Computed values

Crystal & Space group & Case & Method & Remark & Result \\
\hline
GeSe & R-3m, rhombohedral & - & r2SCAN+SOC & The undoped crystal's own electrons and holes change the coefficient by 10 μV/K or more up to 10¹⁹ per cm³ at 300 K, up to 10²⁰ at 600 K and up to 10²⁰ at 900 K, and the second set's often at heavier doping and lower temperature too. Those values, of which some even have their sign reversed, hang on the gap, and on giving electrons and holes the same relaxation time. r2SCAN usually makes a gap too narrow. HSE06 gives these bands a gap of 0.19 eV & undoped conductivity σ along lattice vector a divided by scattering time τ at 300 K 1.4 ×10¹⁸ per Ω m s; undoped conductivity σ along lattice vector a divided by scattering time τ at 600 K 5.6 ×10¹⁸ per Ω m s; undoped conductivity σ along lattice vector a divided by scattering time τ at 900 K 11 ×10¹⁸ per Ω m s; σ$_{c}$/τ (undoped, 300 K) 1.2 ×10¹⁸ per Ω m s; σ$_{c}$/τ (undoped, 600 K) 4.0 ×10¹⁸ per Ω m s; σ$_{c}$/τ (undoped, 900 K) 6.9 ×10¹⁸ per Ω m s \\
SrVTeO6 & P312, no. 149 & for T = 600 K & r²SCAN & - & 50% thermal conductivity accumulation frequency at 100 nm grain size 72 cm⁻¹; 90% thermal conductivity accumulation frequency at 100 nm grain size 310 cm⁻¹ \\